Calculated properties

Within PBEsol, LaCoH6 (R-3m, #166) (under biaxial strain of -1.5% in the (0001) plane, other dimensions fixed) is found to have an E_strain of 2.696 meV per atom and an average in-plane normal stress (+ tensile, − compressive) of -3.325 GPa. L10 CoPt (P4/mmm, #123) (uniaxial [001] strain of +2%) was studied in SevenNet-l3i5 (machine-learned potential), where its lowest ω_opt(Γ) (< 0 if imaginary) equals 125.1 cm⁻¹. MgCu (Cmcm, #63) was studied in LDA, where its density of states within about 0.2 eV of the Fermi energy equals 0.327 states/eV per atom and its average band velocity magnitude at EF equals 9.515 10⁵ m/s. LaRhBN (P4/nmm, #129) was studied in PBEsol (remark: without LO-TO splitting), where its highest optical phonon frequency at Γ equals 958 cm⁻¹. Ti6CN5 (P-3m1) was studied in PBEsol, where its ΔEf equals -1.77 eV per atom. CaGeTe2 (R-3m) was studied in mBJ, where its electron effective mass equals 0.27 m0. Within PBEsol, TiTa2CN2 (P3m1, #156) is found to have a mean atomic volume of 10.6 Å^3/atom. Within DD-RSH-CAM, TiNBr (R-3m, #166) is found to have a computed smallest valence-to-conduction band gap at the same k-point of 2.811 eV. MoWO4Cl4 (Pm, #6) was studied in r2SCAN+rVV10, where its ΔEf equals -1.72 eV per atom. Be3MgSeTe3 (R3m, #160) was studied in GFN1-xTB (tight binding), where its Hill shear modulus equals 44.03 GPa, its Hill Young's modulus EH equals 111.9 GPa, its single-crystal elastic constant C11 equals 143.3 GPa, its single-crystal elastic constant C12 equals 44.16 GPa, its single-crystal elastic constant C13 equals 44.84 GPa and its single-crystal elastic constant C33 equals 184.2 GPa. Within optB86b-vdW, HfMoS3Te (P3m1, #156) (remark: doubtful: it includes the strain energy of another functional's geometry) is found to have a ΔEf of -1.06 eV per atom. Within r2SCAN, Rb3GaF6 (P-1, #2) (remark: doubtful) is found to have a hole effective mass (harmonic mean over directions) of 5.432 m0.